Simulation summary

[B2GP-PLYP-D3(BJ)//ωB97X-D3(BJ)] gaseous Ga(NH3), name: amminegallium (remark: not checked against measurements): IE_v = 4.93 eV, adiabatic ionization energy = 4.94 eV, EA_ad (anion is a loosely bound fragment complex) = 0.01 eV, VDE (anion optimizes to a loose complex of fragments) = 0.35 eV
[ωB97M-V//ωB97X-D3(BJ)] gaseous Al2Me6, name: trimethylaluminium dimer: IE_v = 9.61 eV, adiabatic ionization energy = 8.44 eV